DFT results

the gas-phase dissociative ionization e⁻ + InMe2(AsH3) → InMe2 + AsH3⁺ + 2 e⁻ was studied in r2SCAN-D4//ωB97X-D3(BJ) (remark: not checked against measurements), where its thermochemical threshold E_th(0 K) equals 9.92 eV.
Within r2SCAN-D4//ωB97X-D3(BJ), the gas-phase dissociative ionization e⁻ + Ti(NCO)(OMe)3 → Ti(OMe)3⁺ + NCO + 2 e⁻ (remark: not checked against measurements) is found to have a thermochemical threshold E_th(0 K) of 10.92 eV.
Within r2SCAN-D4//ωB97X-D3(BJ), dissociative electron capture by gaseous AlH2Cl to give AlH2⁻ and atomic chlorine (remark: not checked against measurements) is found to have a thermochemical threshold E_th(0 K) of 4.12 eV.
the gas-phase dissociative ionization e⁻ + AcOnBu → CH3C(O)OCH2⁺ + nPr + 2 e⁻ (parent molecule: butyl acetate) was studied in r2SCAN-D4//ωB97X-D3(BJ), where its thermochemical threshold E_th(0 K) equals 10.70 eV.
the gas-phase dissociative ionization e⁻ + BMe(OtBu) → BMe + OtBu⁺ (rearranged) + 2 e⁻ was studied in PBE0-D3(BJ)//ωB97X-D3(BJ) (remark: not checked against measurements), where its thermochemical threshold E_th(0 K) equals 10.80 eV.
dissociative electron capture by gaseous MgClBr to give MgBr⁻ and atomic chlorine was studied in B2GP-PLYP-D3(BJ)//ωB97X-D3(BJ) (remark: not checked against measurements), where its thermochemical threshold E_th(0 K) equals 3.07 eV.
Within CCSD(T)//ωB97X-D3(BJ), the gas-phase dissociative electron attachment e⁻ + Hacnac → CH3NHC(CH3)CHCO + CH3⁻ (parent molecule: 4-methylamino-3-penten-2-one) (remark: not checked against measurements) is found to have a thermochemical threshold E_th(0 K) of 3.60 eV.
the gas-phase dissociative ionization e⁻ + Si(vinyl)Cl → SiCl + C2H3⁺ + 2 e⁻ was studied in CCSD(T)//ωB97X-D3(BJ) (remark: not checked against measurements), where its thermochemical threshold E_th(0 K) equals 12.21 eV.
Within B2GP-PLYP-D3(BJ)//ωB97X-D3(BJ), Br⁻ production by DEA to gas-phase CBrI3 with CI3 as the neutral fragment (remark: not checked against measurements) is found to have a thermochemical threshold E_th(0 K) of -1.03 eV.
the gas-phase dissociative electron attachment e⁻ + CHClI → CHI⁻ + Cl was studied in r2SCAN-D4//ωB97X-D3(BJ) (remark: not checked against measurements), where its thermochemical threshold E_th(0 K) equals 2.05 eV.
the gas-phase ion-pair formation e⁻ + Co(OMe)2 → Co(OMe)⁻ + OCH3⁺ (rearranged) + e⁻ was studied in B2GP-PLYP-D3(BJ)//ωB97X-D3(BJ) (remark: not checked against measurements), where its thermochemical threshold E_th(0 K) equals 9.95 eV.
the gas-phase electron-impact dissociative ionization NO3 + e⁻ → O⁺ + NO2 + 2e⁻ (parent molecule: the neutral radical of the nitrato ligand) was studied in B2GP-PLYP-D3(BJ)//ωB97X-D3(BJ) (remark: not checked against measurements), where its thermochemical threshold E_th(0 K) equals 15.53 eV.
Within ωB97M-V//ωB97X-D3(BJ), the gas-phase dissociative electron attachment e⁻ + BaMe2 → BaMe⁻ + CH3 (remark: not checked against measurements) is found to have a thermochemical threshold E_th(0 K) of 1.35 eV.
Within ωB97M-V//ωB97X-D3(BJ), the gas-phase electron-impact dissociative ionization FNO2 + e⁻ → O⁺ + FNO + 2e⁻ (remark: not checked against measurements; unsure, as CCSD(T) disagrees) is found to have a thermochemical threshold E_th(0 K) of 16.65 eV.
the gas-phase ion-pair formation e⁻ + AsF5 → AsF4⁺ + F⁻ + e⁻ was studied in ωB97M-V//ωB97X-D3(BJ) (remark: not checked against measurements), where its thermochemical threshold E_th(0 K) equals 10.38 eV.
Within PBE0-D3(BJ)//ωB97X-D3(BJ), the gas-phase dissociative ionization e⁻ + IrBr → Ir + Br⁺ + 2 e⁻ (remark: not checked against measurements; includes a large, rough spin-orbit shift) is found to have a thermochemical threshold E_th(0 K) of 14.78 eV.
the gas-phase dissociative electron attachment e⁻ + Se(iPr) → Se⁻ + iPr was studied in PBE0-D3(BJ)//ωB97X-D3(BJ) (remark: not checked against measurements), where its thermochemical threshold E_th(0 K) equals 0.54 eV.
the gas-phase electron–OsOF3 collision process yielding the OsF3⁺ fragment ion, a neutral O atom and 2 free electrons was studied in r2SCAN-D4//ωB97X-D3(BJ) (remark: not checked against measurements), where its thermochemical threshold E_th(0 K) equals 15.28 eV.
the gas-phase ion-pair formation e⁻ + MoO2Cl(OMe) → MoO2(OMe)⁺ + Cl⁻ + e⁻ was studied in CCSD(T)//ωB97X-D3(BJ) (remark: not checked against measurements; some of this molecule's thresholds have a large triples correction), where its thermochemical threshold E_th(0 K) equals 9.30 eV.
Within r2SCAN-D4//ωB97X-D3(BJ), the gas-phase ion-pair formation e⁻ + ZrHCl2 → ZrCl2⁺ + H⁻ + e⁻ (remark: not checked against measurements) is found to have a thermochemical threshold E_th(0 K) of 9.52 eV.
Within r2SCAN-D4//ωB97X-D3(BJ), the gas-phase dissociative ionization e⁻ + MoOF2 → MoOF + F⁺ + 2 e⁻ (remark: not checked against measurements) is found to have a thermochemical threshold E_th(0 K) of 23.13 eV.
the EI fragmentation Ir(SiH3)(CO)2 + e⁻ → [CO]⁺ + Ir(SiH3)(CO) + 2e⁻ (gas phase) was studied in r2SCAN-D4//ωB97X-D3(BJ) (remark: not checked against measurements), where its thermochemical threshold E_th(0 K) equals 16.11 eV.
Within PBE0-D3(BJ)//ωB97X-D3(BJ), the gas-phase dissociative ionization e⁻ + C2F5CH=CH2 → C2F5⁺ + C2H3 + 2 e⁻ (parent molecule: 3,3,4,4,4-pentafluoro-1-butene) is found to have a thermochemical threshold E_th(0 K) of 13.65 eV.
the gas-phase dissociative ionization e⁻ + SbMe2(NCO) → SbMe(NCO)⁺ + CH3 + 2 e⁻ was studied in ωB97M-V//ωB97X-D3(BJ) (remark: not checked against measurements), where its thermochemical threshold E_th(0 K) equals 10.29 eV.
the gas-phase electron–TaI3 collision process yielding the TaI2⁺ fragment ion, a neutral I atom and 2 free electrons was studied in ωB97M-V//ωB97X-D3(BJ) (remark: not checked against measurements; includes a large, rough spin-orbit shift; a ground state's spin is unsure), where its thermochemical threshold E_th(0 K) equals 10.70 eV.
Within ωB97M-V//ωB97X-D3(BJ), the gas-phase dissociative electron attachment e⁻ + Ru(CO)4(CNMe) → Ru(CO)4⁻ + CNMe (CNMe: methyl isocyanide) (remark: not checked against measurements) is found to have a thermochemical threshold E_th(0 K) of -0.14 eV.
Within PBE0-D3(BJ)//ωB97X-D3(BJ), the gas-phase dissociative electron attachment e⁻ + InMe(OSiMe3) → In(OSiMe3) + CH3⁻ (remark: not checked against measurements) is found to have a thermochemical threshold E_th(0 K) of 0.66 eV.
the gas-phase dissociative ionization e⁻ + Te(NH2)(NEtMe) → Te(NEtMe) + NH2⁺ + 2 e⁻ was studied in ωB97M-V//ωB97X-D3(BJ) (remark: not checked against measurements), where its thermochemical threshold E_th(0 K) equals 13.32 eV.
the electron-induced heterolytic cleavage RuOCl → RuO⁺ + Cl⁻ in the gas phase was studied in CCSD(T)//ωB97X-D3(BJ) (remark: not checked against measurements; some of this molecule's thresholds have a large triples correction; a ground state's spin is unsure; spin-contaminated), where its thermochemical threshold E_th(0 K) equals 8.62 eV.
Within r2SCAN-D4//ωB97X-D3(BJ), the gas-phase dissociative ionization e⁻ + Al(CF3)2 → Al(CF3) + CF3⁺ + 2 e⁻ (remark: not checked against measurements) is found to have a thermochemical threshold E_th(0 K) of 10.88 eV.
the gas-phase dissociative electron attachment e⁻ + TiCl3(NMe2) → TiCl3⁻ + NMe2 was studied in r2SCAN-D4//ωB97X-D3(BJ) (remark: not checked against measurements), where its thermochemical threshold E_th(0 K) equals 1.34 eV.
Within ωB97M-V//ωB97X-D3(BJ), the gas-phase dissociative ionization e⁻ + Bi(SiH3)3 → Bi(SiH3)2⁺ + SiH3 + 2 e⁻ (remark: not checked against measurements) is found to have a thermochemical threshold E_th(0 K) of 9.77 eV.